otherwise clean GaN(10-10), with one In atom in the nearest like top site that isn't bonded to the site, reaction H* + H* → H2(g) (recombinative desorption) at two bonded surface atoms (Ga-H and N-H), in-plane supercell area 1.32 nm² / rev-vdW-DF2//r²SCAN+rVV10 (remark: not checked against measurements) / reaction energy with products at infinite separation: 1.73 eV / ΔE$_{rxn}$ (adsorbed products, before desorption): 1.63 eV / desorption energy of the gaseous product: 0.10 eV
tetragonal (P42/nmc) Hf0.5Zr0.5O2 with Gd on 3.12% of the cation sites, Sc on 3.12% of the cation sites and compensating vacancies on 1.56% of the O sites, stress-free, one quasi-random Hf15Zr15GdScO63 cell / HSE06 on r²SCAN+rVV10 geometries (remark: not checked against measurements; 4f levels left out) / theoretical band-gap energy (counting any defect levels): 5.70 eV
reaction Mo(CH2CHCH2)Cp(CO)2* → Mo(CH2CHCH2)(CO)2* + (Cp)* on Mo(110) precovered with 4.6 H per nm², slab cell with a surface area of 1.75 nm² / harmonic transition-state theory on optB88-vdW//rev-vdW-DF2 (remark: the same calculation in rev-vdW-DF2 missed its lab check on clean surfaces' barriers; a bond is so stretched that an adsorbate may be little more than its pieces; an adsorbed state may be short-lived; may be too fast, as any rise to the separated fragments isn't counted; DFT didn't follow the whole path) / log10(k$_{f}$/s⁻¹) at 200 °C: -5.9 / log10(k$_{f}$/s⁻¹) at 300 °C: -2.6 / log10(k$_{f}$/s⁻¹) at 400 °C: -0.2
fcc Rh(111) / 4 atomic planes of Mo2N (fcc metal with ordered N in half of its octahedral holes)(001) / fcc Rh(111) junction, layers given from bottom to top, coincidence supercell of 15:5:15 surface cells, strain ≤ 2.5%, close-packed directions rotated by 4° then 4° from one crystal to the next, leads in twin orientation / DFT-PBEsol (remark: the same calculation in r2SCAN missed its lab check; an idealized interface) / interface work of adhesion, Mo$_{2}$N/top Rh: 3.72 J/m^2
amorphous multicomponent oxide with In, Ga and Zn cations in a mole ratio of 1:1:4, O atom (bonded to 2 In, 1 Ga and 1 Zn at 1.91 to 2.30 Å), undefected host, quenched structure no. 4 / r²SCAN with semicore states (remark: such values missed their lab check; a learned potential made the glass; the sign means little, as η is near 1) / ¹⁷O QCC (C_Q): 2.70 MHz
bare NiAl(110), reaction aniline → NHPh* + H* (by N-H scission), 0.92 nm² cell / optB88-vdW//r²SCAN+rVV10 (remark: r2SCAN+rVV10 missed its lab check on barriers) / activation barrier relative to the adsorbed state: 1.07 eV / saddle-point energy relative to the isolated reactants: -0.01 eV
InGaZnO$_{4}$ (amorphous, quench rate = 3 K/ps), O atom (bonded to 1 In, 2 Ga and 1 Zn; 3.28 Å from the defect) at interstitial H (charge -1; as H on metal; nearest metals Zn at 1.6 Å, Ga at 2.0 Å, Zn at 2.2 Å, Zn at 2.8 Å and Ga at 2.9 Å) / DFT-r2SCAN (remark: not checked against measurements; a learned potential made the glass; usually not the lowest form at this charge; without the cell's charged background, about 0.2 eV higher per unit of positive charge; with the core hole its sign may differ) / initial-state O 1s core-level shift (CLS) from the mean O binding energy in the defect-free film: 0.65 eV / initial-state ΔBE(O 1s) vs. the same atom without the defect: 0.20 eV
AlRe$_{2}$ (I4/mmm), Al–vacancy pair on the Re sublattice / r²SCAN + transition-state theory with r²SCAN vibrations (remark: this method missed its lab check on diffusion in compounds; uses lower magnetic states in which it wasn't relaxed) / log₁₀(D$_{d}$ / cm² s⁻¹) of the defect itself at 300 °C, perpendicular to the c axis: -24.0
4H-silicon carbide, C vacancy, 4H phase, defect on the C h site, charge state +2, without free-carrier scattering, orientationally averaged / PBEsol (partly with r²SCAN force constants) + T-matrix and Boltzmann transport (remark: the same calculation in r2SCAN missed its lab check on dopants that give free carriers; the defect's scattering is probably a little low; from a small supercell, whose images affect the defect strongly; a lower structure may have been missed; this charge state may not be the stable one) / n$_{defect}$ for a 10% reduction in κ$_{L}$ at 300 K: 2.4e+18 per cm³ / n$_{defect}$ for a 50% reduction in κ$_{L}$ at 300 K: 5.1e+19 per cm³
amorphous multicomponent oxide with In, Ga and Zn cations in a mole ratio of 1:1:2, Ga atom (bonded to 5 O; to 4 O without the defect; 3.80 Å from the defect) at an O vacancy (charge 0; the missing O was bonded to 2 Ga and 1 Zn; nearest metals Ga at 1.5 Å, Ga at 1.8 Å, Ga at 3.2 Å, Zn at 3.3 Å and Zn at 3.4 Å) / DFT-r2SCAN (remark: not checked against measurements; a learned potential made the glass; includes a lasting rearrangement of the glass; with the core hole its sign may differ) / initial-state Ga 1s core-level shift (CLS) from the mean Ga binding energy in the defect-free film: 0.33 eV / initial-state ΔBE(Ga 1s) vs. the same atom without the defect: 0.04 eV
copper (Fm$\bar{3}$m), (110) cleavage with H occupying interstitial sites on the fracture plane, 1 H per 4 primitive in-plane unit cells (planar density 2.77 × 10¹⁴ cm⁻²), electrically neutral cell, fracture plane between layers initially 1.26 Å apart / DFT-r2SCAN / cleavage stress σ at an opening of 0.25 Å (unrelaxed): 16.9 GPa / cleavage stress σ at an opening of 0.45 Å (unrelaxed): 21.1 GPa / cleavage stress σ at an opening of 0.56 Å (unrelaxed): 21.5 GPa / cleavage stress σ at an opening of 0.65 Å (unrelaxed): 21.2 GPa / cleavage stress σ at an opening of 0.9 Å (unrelaxed): 19.0 GPa / cleavage stress σ at an opening of 1.4 Å (unrelaxed): 13.1 GPa
(110)-oriented silicon in which every top surface atom carries one H atom, etch step (*Si)(*SiH)2SiH + HF(g) + HF(g) → (*Si)(*SiH)2SiF + HF(g) + H2(g) (HF replacing H, with a second HF as the proton's relay), A$_{cell}$ = 1.25 nm² / rev-vdW-DF2//r²SCAN+rVV10 (remark: r2SCAN+rVV10 missed its lab check on barriers) / E$_{a}$ (from the adsorbed state): 1.15 eV / ΔE$_{TS}$ vs. isolated reactants: 0.67 eV / reverse barrier from the adsorbed products: 1.98 eV
amorphous indium gallium oxide with an atomic In:Ga ratio of 1:2, O atom (bonded to 1 In and 2 Ga; 2.90 Å from the defect) at an O vacancy (charge 0; the missing O was bonded to 2 In and 2 Ga; nearest metals Ga at 1.8 Å, In at 1.8 Å, Ga at 2.2 Å, In at 2.8 Å and Ga at 3.5 Å) / DFT-r2SCAN (remark: such values missed their lab check; a learned potential made the glass; includes a lasting rearrangement of the glass) / ¹⁷O QCC (C_Q): 5.28 MHz / η$_{Q}$: 0.30
N + Re system (two neutral atoms in free space), lowest state found, V(r)/(Z_1Z_2e²/4πε_0r) / scalar-relativistic r²SCAN (remark: not checked against measurements) / interatomic screening function at 0.2 Å separation: 0.218 / interatomic screening function at 0.25 Å separation: 0.167 / interatomic screening function at 0.3 Å separation: 0.130 / interatomic screening function at 0.35 Å separation: 0.102 / interatomic screening function at 0.4 Å separation: 0.0803 / interatomic screening function at 0.45 Å separation: 0.0640
AlN(0001) fully covered by NH$_{2}$ and NH$_{3}$ in a 3:1 ratio, one per top Al site, reaction Mo(CO)6 → Mo(CO)5* + CO, 1.00 nm² supercell, gas pressure 10 Pa / transition-state theory on r²SCAN+rVV10 (remark: this method missed its lab check on sticking probabilities; the polar slab has an unscreened field) / log10 of the site-normalised net rate (s⁻¹) at 150 °C, parallel reactions not considered: -11.7 / log10 of the site-normalised net rate (s⁻¹) at 250 °C, parallel reactions not considered: -9.4 / log10 of the site-normalised net rate (s⁻¹) at 350 °C, parallel reactions not considered: -7.8 / log10 of the site-normalised net rate (s⁻¹) at 450 °C, parallel reactions not considered: -6.6
wurtzite ZnO (P63mc), C migration by the interstitial mechanism, path: the lowest for long-range travel within one plane, charge +2 / DFT-PBEsol (remark: a rival form or path lies close; not checked against measurements) / lowest principal component of the activation elastic dipole tensor, transition state minus the orientation average of the ground state (positive if the crystal expands): -7.5 eV / second-largest eigenvalue of the migration dipole tensor P$_{sad}$ − ⟨P$_{gs}$⟩, ground state averaged over its orientations, positive sign for dilation: -1.5 eV / highest principal value of the activation elastic dipole tensor (saddle point minus orientation-averaged ground state, positive for expansion): 0.6 eV